Calculated properties

One NO molecule in amorphous SiO2 of low density (at one cell's lowest site, centred 3.03 Å from the nearest atom of the undisturbed glass, closest contact N to O 2.90 Å) was studied in r2SCAN on r2SCAN+rVV10 geometries (remark: not checked against measurements; the glass is a bond-switching model; the search can miss sites where the gas takes an electron or reacts), where its solution energy (from the free gas, negative if bound) equals -0.12 eV.
Within DFT-PBEsol, V(Al)-mediated Au(Al) diffusion in face-centered cubic Al (path: the lowest for long-range travel) (remark: a rival form or path lies close; this method missed its lab check) is found to have a lowest principal value of the saddle's elastic dipole less the ground state's orientation average (positive if it expands the crystal) of -0.2 eV, a middle principal value of the saddle's elastic dipole less the ground state's orientation average (positive if it expands the crystal) of 1.3 eV and a highest principal value of the saddle's elastic dipole less the ground state's orientation average (positive if it expands the crystal) of 4.6 eV.
A surface Si atom (bonded to O and Si, and to 2 O of the adsorbate; 1.1 Å below the adsorbate-free surface's top heavy atom) beside reacted RuO4 (split into O2Ru (on Ge and Si), O (on Si) and O (on Ge and Si)) on (OH + H)/Si0.5Ge0.5(100) (Si–OH and Ge–H on each dimer, alternate sides of the row) (coverage 0.82 per nm²) was studied in r2SCAN+rVV10 (remark: one random arrangement of the alloy; other products may be lower), where its bond length Si-O equals 1.63 Å, its bond length Si-Si equals 2.29 Å, its shortest bond length Si-O (to the adsorbate) equals 1.62 Å and its longest bond length Si-O (to the adsorbate) equals 1.69 Å.
Within rev-vdW-DF2, the reaction Al(Me-amd)Cl* → Al(Me-amd)* + Cl* on Al-terminated NiAl(100) (Me-amd: N,N'-dimethylacetamidinate) is found to have a Al-Cl distance in the transition state (breaking bond) of 3.13 Å, a magnitude of the transition state's imaginary frequency (rigid slab) of 40 cm-1, a net Bader charge on the adsorbate in the transition state of -2.74 e and a zero-point correction to the forward barrier of -0.04 eV.
Within DFT-HSE06, an As vacancy near the interface of pseudomorphic In0.5Ga0.5As on InP(001) (3.7 Å into the In0.5Ga0.5As from interface 1, at a site bonded to 2 Ga + 2 In, Fermi level at the VBM of In0.5Ga0.5As, against grey As) (remark: one site in one model; not checked against measurements) is found to have a formation energy (charge +3) of 2.63 eV, a formation energy (charge +2) of 2.69 eV, a formation energy (charge +1) of 2.15 eV, a formation energy (charge 0) of 2.94 eV and a formation energy (charge -2) of 4.78 eV.
The Cl-F pair (Cl on Mo's site and F off-centre on a vacant Mo site) in Mo (space group Im-3m, #229) (108-site supercell, 2.41 Å apart, on lattice sites 2.73 Å apart, sharing no host neighbours, F beside 4 Mo) was studied in PBEsol on rescaled r2SCAN geometries (remark: the same calculation in r2SCAN missed its lab check on indium's pairs in Cu and Ag; may include binding to the vacancy beside F; the interaction reaches far, so further shells and periodic images may matter), where its binding energy (positive if they attract) equals 1.551 eV.
Within DFT-r2SCAN, an O atom (bonded to 2 In and 2 Zn; 3.91 Å from the defect) at an O vacancy with one H 2.2 Å away (charge -1; as H on metal; the missing O was bonded to 2 In and 2 Ga; the metals nearest to the vacant site are In at 1.5 Å, Zn at 1.7 Å, In at 2.3 Å, Ga at 2.8 Å and Ga at 3.7 Å) in non-crystalline In–Ga–Zn oxide with [In]:[Ga]:[Zn] = 4:2:3 (remark: not checked against measurements; a learned potential made the glass; metals trap two of the electrons, and in HSE06 such forms are almost never as stable as charge +1; without the cell's charged background, about 0.2 eV higher per unit of positive charge; with the core hole its sign may differ) is found to have an initial-state O 1s binding-energy shift (relative to its element's mean in the defect-free film) of -0.63 eV and an initial-state O 1s binding-energy shift (relative to the same atom without the defect) of 0.05 eV.
The etch step HF(g) → F (on 3 Zn) + H (on 1 O), with the surface's O-Zn parted (HF splitting its H-F bond, starting over Zn and O) on fluorinated wurtzite ZnO(10-10) (11.9 F nm⁻²) (1.34 nm² cell) was studied in rev-vdW-DF2//r2SCAN+rVV10 (remark: not checked against measurements; the surface is metastable, as it has a lower form), where its adsorption energy before reaction (negative if bound) equals -0.41 eV and its reaction energy (from the separated reactants to the product) equals -0.76 eV.
Dissolved Sn in TaN (space group P-6m2, #187) (rich limits set by the pure elements or spontaneous vacancies, ignoring other compounds) was studied in PBEsol on r2SCAN geometries (remark: not checked against measurements; this route is in doubt), where its equilibrium activation energy of diffusion as an interstitial, from its most stable site (Ta-rich) equals 13.81 eV and its equilibrium activation energy of diffusion as an interstitial, from its most stable site (N-rich) equals 16.48 eV.
Within rev-vdW-DF2, the reaction SiH(CH3)3* → SiH(CH3)2* + CH3* on Ir(111) precovered with 11.6 F per nm² (1.03 nm² cell) (remark: this method missed its lab check on clean surfaces' barriers; only an estimate, as no saddle converged; the clean surface's value is doubtful; it binds differently on the clean surface) is found to have an energy of the transition state less that on the clean surface, both relative to the gas of -2.24 eV.
tungsten at the symmetric [-111] tilt boundary Σ7 (321) of fcc rhodium (1.23 solute atoms per nm²) was studied in DFT-r2SCAN (remark: this method missed its lab check; the solute's site lies off the boundary plane), where its segregation energy from its most stable site in bulk Rh (negative if bound) (most stable site) equals -0.01 eV.
Within PBE0-D3(BJ)//ωB97X-D3(BJ), the gas-phase reaction Rh(C2H4)2Cp + CH3CH2OH = Rh(CH3CH2O)(C2H4)2 + CpH (remark: the same calculation in ωB97M-V missed its lab check on transition metals' reaction enthalpies) is found to have a reaction enthalpy at 298 K of 162.8 kJ/mol.